First-principles data

crystal & system & functional & remark & Bader charge of O (ground state) [e] & Bader charge of O (with the core hole, counting its charge) [e] \\
\hline
bare monoclinic ZrO2(-111) & surface O atom (bonded to 2 Zr, and to Si of the adsorbate; level with the adsorbate-free surface's top heavy atom) beside intact adsorbed SiCl4, coverage 0.75 per nm² & r2SCAN on r2SCAN+rVV10 geometries & at best metastable, as a reacted form is lower & -1.47 & -0.89 \\